DFT results

In5GaBi6 in P-4m2, +1.5% biaxial strain in the (100) plane, other dimensions held by PET-OMAD-S (machine-learned potential) -> strain energy 3.388 meV/atom, mean in-plane stress (negative in compression) 1.201 GPa
ordered Hf0.25Ti0.75O2 in Cm, +3.6% biaxial strain in the (001) plane by PBEsol (remark: doubtful) -> strain energy 26.63 meV/atom
Ni2Ag3Cu2Ga in Pmmm, -3% biaxial strain in the (001) plane by PET-OMat-S (machine-learned potential) -> strain energy 8.240 meV/atom, mean in-plane stress (negative in compression) -3.440 GPa
Mg3ZnO4 in P3m1, -3% biaxial strain in the (11-20) plane by rigid-ion Morse (force field) -> strain energy 6.176 meV/atom, mean in-plane stress (negative in compression) -2.302 GPa
Na2LiF3 in P-3m1, +2% biaxial strain in the (0001) plane by PET-OMAD-S (machine-learned potential) -> strain energy 2.850 meV/atom, mean in-plane stress (negative in compression) 2.037 GPa
cubic CsPbCl3, -1.6% biaxial strain in the (111) plane by PET-OMat-S (machine-learned potential) -> strain energy 1.436 meV/atom, mean in-plane stress (negative in compression) -0.370 GPa
Ag2Cu3Se4 in P-43m, -1.6% biaxial strain in the (001) plane by LDA -> strain energy 1.016 meV/atom, mean in-plane stress (negative in compression) -0.473 GPa
SnGe2SeTe2 in Imm2, +1.2% biaxial strain in the (001) plane by MACE-MPA-0 (machine-learned potential) -> strain energy 1.888 meV/atom, mean in-plane stress (negative in compression) 0.879 GPa
B20 RuGe, +3% biaxial strain in the (001) plane by PBEsol -> strain energy 17.21 meV/atom, mean in-plane stress (negative in compression) 6.521 GPa
ordered In0.5GaAl0.5O3 in Cm, -0.8% biaxial strain in the (001) plane by SevenNet-l3i5 (machine-learned potential) -> strain energy 1.054 meV/atom, mean in-plane stress (negative in compression) -1.803 GPa
LaYCo4P4 in C2/m, +1% biaxial strain in the (001) plane by SevenNet-0 (machine-learned potential) -> strain energy 1.714 meV/atom, mean in-plane stress (negative in compression) 1.837 GPa
Tl2TeCl6 in Fm-3m, +1% uniaxial strain along [001] by LDA -> strain energy 0.150 meV/atom, longitudinal stress in uniaxial tension (+) or compression (−) 0.243 GPa